Computed values

compound	space group	system	functional	remark	⁹¹Zr isotropic hyperfine coupling constant [MHz]
monoclinic ZrO₂	-	Cl(O)-Sc(Zr), charge -1, spin 1/2, on the O site with 3 Zr at a mean 2.09 Å, about C1 symmetry, nucleus: Zr with 7 O at 2.07 to 2.28 Å, 3.14 Å from the atom with the most spin	PBEsol on HSE06 geometries	hardly checked against measurements for such a metal; much of the isotropic part may be the PAW potential's error; the isotropic part is numerically unsure by about 3 MHz; the orbital term is left out, and may be large; the isotropic part lacks core polarization	20.1
ordered Hf₀.₅Zr₀.₅O₂	Pc	Ga(Hf)-V(O), polar orthorhombic phase, Hf and Zr in alternate (001) planes, charge 0, spin 1/2, on the O site with 2 Hf and 1 Zr at a mean 2.11 Å, about C1 symmetry, nucleus: Zr with 6 O at 2.01 to 2.19 Å, 3.98 Å from the atom with the most spin	r²SCAN on HSE06 geometries	this charge is never the stable one; the isotropic part is numerically unsure by about 3 MHz; the isotropic part lacks core polarization; in a test radical the isotropic part was over 25% off the all-electron value	-15.5